Computed values

PBEsol run on rock-salt GaP (Fm-3m) finished: formation energy = -0.1 eV per atom [experiment: GaP (sphalerite, F-43m): formation enthalpy -24.8 kcal/mol (298 K, from cell with red phosphorus, emf)]
PET-OMat-S (machine-learned potential) run on VNi5 (C2/m) finished: G_H = 91.62 GPa, E_VRH = 238.6 GPa, VRH Poisson's ratio = 0.302, longitudinal acoustic velocity (polycrystalline average) = 6.110 km s⁻¹, transverse acoustic velocity v_T in polycrystalline form = 3.255 km s⁻¹, Debye temperature derived from elastic moduli = 486.5 K
PBEsol run on Mg2SnPbS2Se2 (Cm) (remark: doubtful) finished: mean electronic dielectric constant ε_∞ = 10.94, mean long-wavelength refractive index = 3.307
OFR2 run on TiCoAgCu (P4mm) finished: mean density of states in a window of roughly ±0.2 eV centred on E_F = 0.892 states/eV per atom, average Fermi velocity = 2.298 10⁵ m/s